[SCAN+rVV10] BaTa2As2O11 (R-3m), Ge_{As}, with 12.5% germanium (remark: doubtful: the cell's symmetry or starting geometry may have kept it from a lower structure): maximum site-projected spin moment = 0.455 μ_B
[r2SCAN] RbCuCl3 (I4/mmm), neutral V_{Rb}, simulation box of 40 atoms (remark: doubtful): maximum site-projected spin moment = 0.294 μ_B
[LDA] Cr2AgS4 (C2/m), (001) face, t_film = 5.3 Å (remark: doubtful): maximum site-projected spin moment = 0.001 μ_B
[HISS] TiVO4 (Pmma), (100) face, t_film = 3.8 Å (remark: doubtful: the result may have an error that comes from the set-up or the analysis): maximum site-projected spin moment = 0.818 μ_B
[HSE06] Ba2RuO2Se2 (C2/m), (010) face, t_film = 10.0 Å: maximum site-projected spin moment = 1.369 μ_B
[HISS] Fe2O3 (R-3c), P_{O}, sublattice concentration 1/24: maximum site-projected spin moment = 4.197 μ_B
[r2SCAN] NaGdSe2 (R-3m), (11-20) face, t_film = 8.3 Å: maximum site-projected spin moment = 7.029 μ_B
[PBEsol] Ti2HgBr4 (C2/m), neutral Hg_{Ti}, simulation box of 28 atoms (remark: doubtful): maximum site-projected spin moment = 0.452 μ_B
[r2SCAN] Na5LaW4O16 (I4_1/a), Mg_{Na} (6-fold site), sublattice concentration 1/10 (remark: doubtful: two programs disagree under PBEsol): maximum site-projected spin moment = 0.362 μ_B
[rVV10] MoBr4 (C2/m): maximum site-projected spin moment = 0.753 μ_B
[WC] MnWO4 (Cmcm) (remark: not the ground state): maximum site-projected spin moment = 4.370 μ_B [experiment: MnWO4 (P2/c): ordered moment = 4.42 μB (for Mn)]
[LDA] CuF3 (C2/m), sheet, 2 layers thick: maximum site-projected spin moment = 1.083 μ_B
[HISS] GdTe2 (P4/nmm), (100) face, t_film = 11.0 Å: maximum site-projected spin moment = 7.086 μ_B
[PBEsol] RbGeVCl6 (P312), (11-20) surface, 13.0 Å film: maximum site-projected spin moment = 1.881 μ_B
[r²SCAN+SOC] PrAsTe (Pnma): maximum site-projected spin moment = 1.888 μ_B, maximum absolute site-resolved orbital moment m_orb = 0.369 μ_B
[LDA] Pb2RuBiO6, (001) film, about 8 Å thick, orientation given in the ordered crystal's axes, with barium in place of the outermost lead: maximum site-projected spin moment = 1.669 μ_B
[optB88-vdW] CrRu2Sn (R-3m): maximum site-projected spin moment = 2.476 μ_B
[PBEsol+U+SOC] UTi2O6 (C2/m): maximum site-projected spin moment = 1.646 μ_B, maximum absolute site-resolved orbital moment m_orb = 2.764 μ_B
[HSE06] K2IrBr6 (C2/m), (001) face, t_film = 5.9 Å: maximum site-projected spin moment = 0.687 μ_B
[HSE06] NdZnAsO (P4/nmm), (101) face, t_film = 3.6 Å: maximum site-projected spin moment = 2.838 μ_B
[BEEF-vdW] CoSb2O3Br2, sheet: maximum site-projected spin moment = 2.527 μ_B
[r2SCAN] Sc5Cu5O13 (P1): maximum site-projected spin moment = 0.595 μ_B
[HLE16] BaSr2LaRuZnO8 (Amm2): maximum site-projected spin moment = 2.077 μ_B
[PBEsol+SOC] GdCuO2 (R-3m): maximum site-projected spin moment = 6.717 μ_B, maximum absolute site-resolved orbital moment m_orb = 0.025 μ_B
[rev-vdW-DF2] MnBr2 (P6_3mc): maximum site-projected spin moment = 4.404 μ_B [experiment: MnBr2 (CdI2 type, P-3m1): ordered moment = 5 μB (for Mn)]
[r²SCAN+D3(BJ)] CsTiTe2 (C2/c): maximum site-projected spin moment = 0.963 μ_B
[r2SCAN] MoBiO4 (Pnc2), (010) face, t_film = 5.4 Å (remark: doubtful: differences from other cells or methods may come from unequal k-meshes, smearings or other settings): maximum site-projected spin moment = 0.425 μ_B
[PBEsol+U] monoclinic GdNbO4, P_{O} (3-fold site), sublattice concentration 1/16: maximum site-projected spin moment = 6.885 μ_B
[HSE06] Cs2SrMnBr6 (P-3m1), (10-10) surface, 13.3 Å film: maximum site-projected spin moment = 4.670 μ_B
[AK13] V2CrGaO6 (R3): maximum site-projected spin moment = 2.827 μ_B
[HSE06+D3(BJ)] VPtSe3Te (Pm), sheet, 2 layers thick: maximum site-projected spin moment = 1.360 μ_B
[rev-vdW-DF2+SOC] Mn2CoO6 (P-31m), sheet, 1 layer: maximum site-projected spin moment = 2.642 μ_B, maximum absolute site-resolved orbital moment m_orb = 0.019 μ_B